DFT results

Crystal	Space group	Case	Method	Result	experiment
Al2B3N5	I-4m2	+1% biaxial strain in the (100) plane	PET-MAD-S 1.6 (machine-learned potential)	mean atomic volume 8 Å³/atom	-
rock-salt MgSe	Fm-3m	-	r2SCAN meta-GGA	orientationally averaged electronic relative permittivity ε_r,∞ 5.759; mean long-wavelength refractive index 2.400; signed birefringence (n_ε − n_ω) 0.000	electronic permittivity 5.95 (rock-salt), refractive index 2.44 (rock salt, at 589 nm)